According to harmonic transition-state theory on optB88-vdW//rev-vdW-DF2, the reaction cyclo[C(CH(CH3)2)CHCH2C(CH3)CHCH]* → cymene* + H* on Ru(10-15) (cymene: p-cymene) (remark: the same calculation in rev-vdW-DF2 missed its lab check on barriers) has a log₁₀ of the forward rate constant kf (s⁻¹) at 200 °C of 8.2, a log₁₀ of the forward rate constant kf (s⁻¹) at 300 °C of 9.0, a log₁₀ of the forward rate constant kf (s⁻¹) at 400 °C of 9.6 and a log10(k_rev/s⁻¹) at 300 °C, per site at unit coverages of 4.0.

At the harmonic transition-state theory on RPBE//rev-vdW-DF2 level, dissociation of adsorbed N2H4 into 2 adsorbed NH2 on Mo(110) at an O precoverage of 10.7 nm⁻² (slab area 1.12 × 10⁻¹⁴ cm² per cell) (remark: the layer has a lower arrangement that the search missed) shows a log₁₀ of the forward rate constant kf (s⁻¹) at 200 °C of 5.1, a log₁₀ of the forward rate constant kf (s⁻¹) at 300 °C of 6.6, a log₁₀ of the forward rate constant kf (s⁻¹) at 400 °C of 7.6 and a log10(k_rev/s⁻¹) at 300 °C, per site at unit coverages of -13.2.